First-principles data

Formula, Space group, System, Method, Remark, Result
amorphous gallium-zinc oxide (1:1 Ga:Zn), -, "O atom (bonded to 1 Ga and 2 Zn; 2.78 Å from the defect) at an O vacancy holding two H (charge +2; as one H on metal and a hydroxyl; the missing O was bonded to 1 Ga and 2 Zn; nearest metals Ga at 1.7 Å, Zn at 2.1 Å, Zn at 2.1 Å, Zn at 2.9 Å and Zn at 3.8 Å)", LAK on r2SCAN geometries, such values missed their lab check; a learned potential made the glass, ¹⁷O quadrupole coupling C_Q (eQV_zz/h) 4.94 MHz
diamond cubic Si, Fd-3m, "Pt on Si's site next to S on Si's site, charge 0, spin 1, about C3v symmetry, nucleus: Si with 4 Si at 2.36 Å, 5.94 Å from the atom with the most spin, mean of 6 alike", DD-PBE0 on HSE06 geometries, "the ground state is unsure; sensitive to the k-mesh; rough, as it's sensitive to the k-mesh; the isotropic part lacks core polarization", isotropic ²⁹Si hyperfine parameter A_iso -19.3 MHz; anisotropic part b of the silicon-29 hyperfine interaction (where A∥ = a + 2b) -2.16 MHz
hafnon (HfSiO4), -, "complex of N at the O position and N at the O position, charge +1, spin 1/2, about C1 symmetry, nucleus: N with 1 N at 1.37 Å, 1 Si at 1.78 Å and 1 Hf at 2.14 Å, part of the defect and with the most spin", HSE, "a lower, rearranged state exists", ¹⁴N isotropic hyperfine coupling constant 28.3 MHz; axial part b of the ¹⁴N hyperfine interaction (A∥ = a_iso + 2b) 31.2 MHz; quadrupolar coupling constant C_Q for nitrogen-14 -4.24 MHz; EFG asymmetry parameter η 0.40; atomic spin population (Voronoi partitioning) 0.607 electrons; s-orbital spin population in the atom's PAW sphere 0.017 electrons
amorphous indium gallium zinc oxide with an atomic ratio of In:Ga:Zn = 5:1:3, -, "O atom (bonded to 2 In and 2 Zn at 2.03 to 2.32 Å), non-defective cell, melt-quench realization 6", LAK on r2SCAN geometries, "such values missed their lab check; a learned potential made the glass; the sign means little, as η is near 1", ¹⁷O quadrupole coupling C_Q (eQV_zz/h) -2.15 MHz
the reaction Al(N(CH3)2)I2* → Al(N(CH3)2)I* + I* on Al-terminated D023-ZrAl3(110), -, -, optB88-vdW//rev-vdW-DF2, the same calculation in rev-vdW-DF2 missed its lab check; no saddle was found on the path; the top lies below the separated reactants or products, "energy barrier of the proposed pathway from the adsorbed reactant -0.08 eV; barrier along the proposed path, relative to the gas-phase reactant -2.89 eV"
alpha-quartz SiO2, P3221, "Zr on Si's site next to interstitial F, charge 0, spin 1/2, about C1 symmetry, nucleus: Zr with 4 O at 1.91 to 2.16 Å and 1 F at 2.07 Å, part of the defect, 2.16 Å from the atom with the most spin", r2SCAN on HSE06 geometries, "the sign means little, as η is near 1", ⁹¹Zr nuclear quadrupole coupling constant (NQCC) -31.3 MHz
H-covered GaN(000-1), -, "neutral Be atom on Ga's site, H on three top atoms in four, 1.05 nm² cell", r2SCAN+rVV10, the polar slab has an unscreened field, "⟨d(Be–host)⟩ for Be in atomic layer 2 1.78 Å; d̄_Be-host, fourth atomic layer 1.82 Å; mean distance from beryllium in the sixth atomic layer to its bonded host neighbours 1.82 Å"
OH-terminated amorphous Al2O3 (7.2 OH nm⁻²), -, "C atom (in C11H24N3Zr; bonded to H, 2 C and Zr; one of 5 alike) of reacted ZrCp(NMe2)3 (turned into C11H24N3Zr (with H from the slab, on O)), surface coverage 0.45 nm⁻²", HSE06 ΔSCF on r2SCAN+rVV10 geometries, "its lab check passed, but had no case like this; one small patch, and a learned potential made the glass; the surface is metastable, as it has a lower form; other products may be lower", "C 1s binding energy (referenced to the vacuum level of the adsorbate-free surface, calibrated to one measured line) 290.49 eV"
bixbyite In2O3, #206, "Te at the O position, μ_tot(q = +3) = 1 μB, μ_tot(q = +2) = 0 μB, q = +3 in a metastable atomic configuration", HISS, it has rearranged away from the named sites; one charge is never the lowest (negative U); the host also self-traps holes; such values missed their lab check, "vertical PL energy, valence band hole captured by the defect at q = +2 0.09 eV; E_abs for hole photoemission to the valence band from q = +3 (vertical) 2.34 eV"
the reaction SiH4* → SiH3* + H* on Ru(0001) precovered with 6.9 Cl per nm², -, 1.02 nm² cell, harmonic transition-state theory on RPBE//rev-vdW-DF2, -, base-10 logarithm of the per-site reverse rate constant in s⁻¹ at 300 °C and unit coverages 9.8
H-covered Ge(111), -, "reaction SnCl2(g) + H* → SnHCl2* (insertion in a surface bond) at a surface Ge atom, cell cross-section 1.25 nm² parallel to the surface", r2SCAN+rVV10, -, zero-point vibrational contribution to the activation energy out of the adsorbed precursor state -0.03 eV; ΔZPE of the transition state relative to the separated reactants -0.04 eV; zero-point vibrational contribution to ΔE_ads in the pre-reaction state 0.00 eV; difference in zero-point energy between the product and the separated reactants (product minus reactants) 0.01 eV
amorphous InGaZnO4 with a low mass density of 5.53 g cm⁻³, -, "O atom (bonded to 1 In and 3 Zn; 3.05 Å from the defect) at two interstitial H from a split H2 (charge 0; as one H on metal and a hydroxyl; the metals nearest to either H are Zn at 1.7 Å, Zn at 1.7 Å, Zn at 2.3 Å, Ga at 2.4 Å and Ga at 2.6 Å)", r²SCAN, not checked against measurements; a learned potential made the glass; with the core hole its sign may differ, "initial-state O 1s core-level shift (CLS) from the mean O binding energy in the defect-free film 0.27 eV; O 1s binding energy shift without final-state effects, relative to the same atom in the absence of the defect 0.15 eV"
La3Rh4Ge4, #71, r2SCAN-optimized geometry with lattice parameters a < b < c, HSE06 + Boltzmann transport with a constant mean free path, not checked against measurements, "transverse orbital magnetoresistance Δρ/ρ at Bλ = 100 T nm (averaged over three axes) 1.6 %; transverse orbital magnetoresistance Δρ/ρ at Bλ = 1000 T nm (averaged over three axes) 49 %; longitudinal orbital MR ratio [ρ(B) − ρ(0)]/ρ(0) at Bℓ = 100 T nm, three-axis mean 0.31 %; longitudinal orbital MR ratio [ρ(B) − ρ(0)]/ρ(0) at Bℓ = 1000 T nm, three-axis mean 7.1 %"
baddeleyite-type HfO2, -, "complex of F at the O position and Y at the Hf position, charge -1, spin 1/2, on the O site with 3 Hf at a mean 2.08 Å, about C1 symmetry, nucleus: Y with 6 O at 2.15 to 2.33 Å and 1 F at 2.24 Å, part of the defect, 4.22 Å from the atom with the most spin", HSE, -, atomic spin population (Voronoi partitioning) 0.000 electrons
HF adsorbed on Al/Cu-terminated η2-CuAl(001) (axes b < c < a), -, -, RPBE//rev-vdW-DF2, the same calculation in rev-vdW-DF2 missed its lab check, adsorption energy E_ads (negative = bound) -0.16 eV
surface reaction Si3H8* → SiH3SiH2SiH2* + H* on silicon-terminated tetragonal MoSi2(112) precovered with 2.4 (CH3)3CN/nm², -, 1.65 nm² of surface per periodic cell, RPBE//rev-vdW-DF2, not checked against measurements, energy of reaction with all species adsorbed separately -0.26 eV
amorphous indium-gallium oxide (1:5 In:Ga), -, "Ga atom (bonded to 5 O; to 4 O without the defect; 3.81 Å from the defect) at an O vacancy with one H 2.9 Å away (charge -1; as H on metal; the missing O was bonded to 4 Ga; the metals nearest to the vacant site are Ga at 1.4 Å, Ga at 1.5 Å, Ga at 2.4 Å, Ga at 3.5 Å and Ga at 3.8 Å)", r²SCAN, "such values missed their lab check; a learned potential made the glass; metals trap two of the electrons, and in HSE06 such forms are almost never as stable as charge +1", ⁷¹Ga quadrupole coupling constant (C_Q) 18.5 MHz; EFG asymmetry parameter η 0.38
amorphous GeO2, -, "reaction Ge-O + CH3OH → Ge-OCH3 + H-O of one molecule with one Ge-O bond, at one 1.76 Å bond picked as typical, with the attacked Ge bonded to 4 O, and the leaving O to 2 Ge at an angle of 126° to the bond", PBE0-D3(BJ) on r2SCAN+rVV10 geometries, not checked against measurements; a learned potential made the glass, reactant complex energy with respect to the isolated molecule and the empty glass -0.51 eV
gaseous 4-MeC6H4NH2, -, name: 4-methylaniline, G0W0@ωB97X-D3(BJ)//ωB97X-D3(BJ), -, "E_B of occupied level 7 (numbered from the HOMO, degenerate levels grouped) 13.4 eV; E_B of occupied level 8 (numbered from the HOMO, degenerate levels grouped) 14.3 eV; E_B of occupied level 9 (numbered from the HOMO, degenerate levels grouped) 14.3 eV; E_B of occupied level 10 (numbered from the HOMO, degenerate levels grouped) 14.9 eV; E_B of occupied level 11 (numbered from the HOMO, degenerate levels grouped) 15.6 eV; E_B of occupied level 12 (numbered from the HOMO, degenerate levels grouped) 17.1 eV"
amorphous Ga-Zn oxide (Ga:Zn = 5:1), -, "O atom (bonded to 3 Ga; 3.02 Å from the defect) (the lower in coupling of 2 such) at an O vacancy with one H 2.0 Å away (charge -1; as H on metal; the missing O was bonded to 3 Ga; the metals nearest to the vacant site are Ga at 1.2 Å, Ga at 1.5 Å, Ga at 2.9 Å, Ga at 3.3 Å and Ga at 3.5 Å)", HSE06 on r2SCAN geometries, such values missed their lab check; a learned potential made the glass; metals trap two of the electrons; includes a lasting rearrangement of the glass, ¹⁷O quadrupole coupling C_Q (eQV_zz/h) 5.69 MHz
amorphous gallium-zinc oxide (1:5 Ga:Zn), -, "O atom (bonded to 1 Ga and 3 Zn; 2.81 Å from the defect) at an O vacancy with one H 2.4 Å away (charge -1; as H on metal; the missing O was bonded to 4 Zn; the metals nearest to the vacant site are Zn at 1.6 Å, Zn at 1.6 Å, Zn at 1.8 Å, Zn at 2.3 Å and Zn at 3.2 Å)", LAK on r2SCAN geometries, "such values missed their lab check; a learned potential made the glass; the structure isn't a minimum in HSE06; it may ionize in a larger cell; metals trap two of the electrons, and in HSE06 such forms are almost never as stable as charge +1; the sign means little, as η is near 1", ¹⁷O quadrupole coupling C_Q (eQV_zz/h) -3.00 MHz
reaction AlH3(N(CH3)3)* → AlH3* + N(CH3)3* on Al/Co-terminated CoAl(110) precovered with 6.6 CO per nm², -, 0.91 nm² of surface per periodic cell, harmonic transition-state theory on optB88-vdW//rev-vdW-DF2, "the same calculation in rev-vdW-DF2 missed its lab check on clean surfaces' barriers; no saddle, and the path may rise further; may be too fast, as any rise to the separated fragments isn't counted", log10 of the forward rate coefficient in s⁻¹ at 200 °C 0.6; log10 of the forward rate coefficient in s⁻¹ at 300 °C 2.9; log10 of the forward rate coefficient in s⁻¹ at 400 °C 4.6; decadic logarithm of the reactive sticking coefficient at 300 °C in the absence of blocking by the layer 0.0
single Bi adatom on 4H-SiC(0001) with one H bonded to each top Si atom, -, no reaction with the surface, HSE06+D3(BJ)//r2SCAN+rVV10, the same calculation in r2SCAN+rVV10 missed its lab check; rests on an intact structure that is metastable against reacting with the surface, "−E_ads, relative to the free atom (positive for stable adsorption) 0.30 eV"
"hydroxylated β-Ga2O3(010), with 5.8 terminal OH and 5.8 bridging OH per nm²", -, "reaction OH* + AcOH → OAc* + H2O (surface group's replacement), 1.37 nm² cell", HSE06-D3(BJ)//r2SCAN+rVV10, not checked against measurements, "E_a from the adsorbed state 0.00 eV; transition-state energy relative to the separated reactants -1.23 eV; reverse reaction barrier relative to the adsorbed product state 0.01 eV; max(E_j − E_i) over all states i and later states j of the reaction path, including the desorbed state 0.64 eV"